According to DFT-HSE06, monoclinic RbLiWS₄ in P2₁/m has a calculated minimum direct band gap of 2.44 eV, a calculated E_gap with SO coupling of 2.41 eV and a calculated minimum direct band gap with spin-orbit coupling of 2.43 eV. At the DFT-r2SCAN level, tetragonal ScZrCu₄Al₂ in P4/mmm shows a reflectance at 450 nm of 34 %, a reflectance at 550 nm of 43 %, a reflectance at 633 nm of 49 % and a reflectance at 650 nm of 50 %. According to r²SCAN+U+rVV10 shifted to the HSE06 gap, trigonal RbYNiCl₆ in P312 has a real part of the refractive index at 589 nm with the electric field perpendicular to c of 1.71 and a real part of the refractive index for E ∥ c at 589 nm of 1.68. According to DFT-r2SCAN, Au3Ga in Cmcm has a g(EF) of 0.23 per eV per atom. According to DFT-r2SCAN, tetragonal Nb₄Ru₅Ir₄ in I4/m has a D(EF) with spin-orbit interaction of 0.61 per eV per atom and a cohesive energy including spin-orbit coupling of 6.64 eV per atom. At the r²SCAN+rVV10 level, orthorhombic Hg₂PdF₄ in Immm shows a per-atom electron population of the occupied Hg(5d) states of 9.9, an occupied Hg 5d band center relative to the valence band maximum of -5.10 eV, a per-atom electron population of the occupied Pd(4d) states of 8.4, an occupied Pd 4d band center relative to the valence band maximum of -1.52 eV, a per-atom electron population of the occupied F(2p) states of 5.6 and an occupied F 2p band center relative to the valence band maximum of -4.39 eV. According to r²SCAN+rVV10 shifted to the HSE06 gap, tetragonal Ba₄As₂S in I4̄2d has a calculated excess of the optical onset over the energy gap of 0.05 eV, a threshold energy for direct absorption of 10 per micrometer of 2.34 eV, a coefficient of direct absorption for 589 nm light of 4.1 per μm and an ideal solar cell efficiency η (thickness L = 0.5 μm, direct absorption) of 25.2 %. At the DFT-HSE06 level, tetragonal Tl₂CdCl₂F₂ in I4/mmm shows a calculated band gap of 3.74 eV. According to r²SCAN+U, orthorhombic CaMo₂O₄ in Cmcm has a B/G of 2.36, a longitudinal speed of sound of 6.75 km/s, a sound velocity vT (shear mode) of 3.51 km/s, an average sound velocity of 3.93 km/s, a Debye temperature of 511 K and a minimum lattice thermal conductivity of 1.5 W/(m K). At the DFT-r2SCAN level, tetragonal NaCu₂AmF₈ in I422 shows a magnetic moment at the Cu site of -0.74 μB, a magnetic moment at the Am site of 5.41 μB and a magnetic moment at the F site of -0.06 μB. According to DFT-r2SCAN, triclinic Cs₂Ru(NO)(C₂O₄)Cl₃ in P1̄ has a convex hull distance ΔE_hull of 107 meV per atom, an E_coh of 4.61 eV per atom and a density of 3.28 g/cm³. At the DFT-r2SCAN level, YScCSe in P-3m1 shows an interband absorption edge of 0.61 eV, an αs (opaque sample) of 64 %, a T_vis of a 10 nm film of 36 %, a spectral width of the hyperbolic regime of 0.00 eV and a mean imaginary part of the interband dielectric function from 800 to 2500 nm of 4.2. According to r²SCAN+rVV10, triclinic C₁₁H₁₈N₂O₃S₂ in P1̄ has a convex hull distance ΔE_hull of 167 meV per atom, an E_coh of 4.45 eV per atom and a density of 1.48 g/cm³. According to DFT-r2SCAN, orthorhombic Fe₃Co₃Ga₂ in Pmmm has a plasma frequency of 4.82 eV, a vF,rms of 5.41 ×10⁵ m/s, a ρ0λ product of 13.7 ×10⁻¹⁶ Ω m², an ωp,min of 4.50 eV, a maximum plasma frequency of 5.02 eV and a ρλ product along the best axis of 12.6 ×10⁻¹⁶ Ω m². At the r²SCAN+rVV10 level, hexagonal Ca₃GaAs₃ in P6₃/m shows a formation energy of -1.12 eV per atom. According to DFT-r2SCAN, orthorhombic Er₅Ni₂Te₂ in Cmcm has an Im ε_inter at ħω = 3 eV of 9.1 and an Im ε_inter at ħω = 5 eV of 9.1. At the r²SCAN+U level, triclinic Li₄MnNb₂WO₁₂ in P1 shows a Néel temperature TN of 10 K, a mean-field estimate of the ordering temperature of 16 K, a TCW of -7.5 K, a magnon bandwidth W of 3.4 meV, a highest magnon speed of 1.6 km/s and a lowest magnon velocity of 0.69 km/s. At the DFT-r2SCAN level, orthorhombic Sc₄HfP₅ in Immm shows a per-atom electron population of the occupied Sc(3d) states of 1.8, a per-atom electron population of the occupied Hf(5d) states of 3.0, a per-atom electron population of the occupied P(3p) states of 4.0 and a centroid of the occupied P 3p PDOS (EF = 0) of -3.26 eV. At the DFT-r2SCAN level, Ba2RhSn2 in C2/m shows an absorption cross section per unit volume of a small sphere in water from 400 to 700 nm of 22 μm²/μm³ and an absorption cross section per unit volume of a small sphere in water from 700 to 1350 nm of 7.7 μm²/μm³. According to DFT-r2SCAN, rhombohedral V₃Fe₃Al₂ in R3m has a bulk modulus B0 of 181 GPa. At the DFT-r2SCAN level, Zr2ZnN in Cmcm shows an ε1 at 633 nm of 0.73 and an Im(ε) at 633 nm of 24. According to r²SCAN+U, Ba2FeScO5 in Cmc21 has a per-atom electron population of the occupied Ba(5p) states of 5.9, an occupied Ba 5p band center relative to the valence band maximum of -10.47 eV, a per-atom electron population of the occupied Fe(3d) states of 5.8, an occupied Fe 3d band center relative to the valence band maximum of -4.82 eV, a per-atom electron population of the occupied Sc(3d) states of 1.3 and an occupied Sc 3d band center relative to the valence band maximum of -1.80 eV. According to r²SCAN+rVV10 shifted to the HSE06 gap, Na3Sr3Sb2As in P-62m has a calculated excess of the optical onset over the energy gap of 0.03 eV, a threshold energy for direct absorption of 10 per micrometer of 2.26 eV, a coefficient of direct absorption for 589 nm light of 6.1 per μm and an ideal solar cell efficiency η (thickness L = 0.5 μm, direct absorption) of 27.7 %. At the r²SCAN+rVV10 level, tetragonal TiSiTe in P4/nmm shows an absorption cross section per unit volume of a small sphere in water from 400 to 700 nm of 11 μm²/μm³ and an absorption cross section per unit volume of a small sphere in water from 700 to 1350 nm of 5.3 μm²/μm³.